Formula & Space group & Theory & Remark & E$_{f}$ [eV/atom] \\
\hline
SbPO$_{2}$F$_{6}$ & #2 & LDA & doubtful: it includes the strain energy of another functional's geometry & -2.49 \\
CdTiTeO$_{6}$ & #149 & SevenNet-0 (machine-learned potential) & - & -1.77 \\
MnFe$_{2}$Co$_{3}$ & #123 & r²SCAN & - & -0.25 \\
PtNi$_{2}$Pb & #119 & r2SCAN+rVV10 & doubtful: it includes the strain energy of another functional's geometry & 0.08 \\
MgBeSi2As4 & I-4 & r²SCAN & - & -0.32 \\
NaLi$_{2}$Zr$_{3}$Rh$_{3}$Sn$_{3}$ & #44 & WC & doubtful: it includes the strain energy of another functional's geometry & -0.68 \\
Y2Rh3Zn & R-3m & r²SCAN & - & -0.78 \\
RhPtGe & #216 & SCAN & doubtful: it includes the strain energy of another functional's geometry & -0.61 \\